Q: What does PBEsol give for Al3GaH12 [R-3m, No. 166]?
A: The average high-frequency dielectric constant is 4.112 and the directionally averaged long-wavelength refractive index is 2.028.

Task: estimate the PBEsol result for HfZr2TiO8 [Pmm2, No. 25].
Answer: average high-frequency dielectric constant 6.172

Q: What does PBE give for HfZr3O8 [P-4m2, No. 115]?
A: The average high-frequency dielectric constant is 5.371.

Q: What does PBE give for LiCuClBr [P3m1, No. 156]?
A: The average high-frequency dielectric constant is 3.804 and the directionally averaged long-wavelength refractive index is 1.950.

Q: What does LDA give for ScAlN2 [Pmmn, No. 59] (remark: doubtful)?
A: The average high-frequency dielectric constant is 8.058.

Q: What does r2SCAN give for ScInF6 [R-3, No. 148]?
A: The average high-frequency dielectric constant is 2.171, the directionally averaged long-wavelength refractive index is 1.474 and the refractive index difference n_e − n_o is 0.011.

Task: estimate the PBE result for Mg2SnSiO6 [R3, No. 146].
Answer: average high-frequency dielectric constant 3.581, directionally averaged long-wavelength refractive index 1.892 and refractive index difference n_e − n_o -0.112

Q: What does PBE give for Sr2TiSnO6 [Fm-3m, No. 225]?
A: The average high-frequency dielectric constant is 4.944.